Within MACE-MPA-0 (machine-learned potential), VHfN2 (P3m1) is found to have a bulk modulus B_0 of 243 GPa.
Mo2W2BP (P2_1) (uniaxial strain ∥ [100]: +1%) was studied in r2SCAN meta-GGA, where its average volume per atom equals 14.1 Å^3/atom.
Al2NP (R3m) (uniaxial strain ∥ [1-100]: +0.5%) was studied in DFT (PBEsol), where its lowest ω_opt(Γ) (< 0 if imaginary) equals 147.6 cm⁻¹.
ThSbTe (P4/nmm) was studied in DFT (PBEsol), where its average volume per atom equals 28.9 Å^3/atom.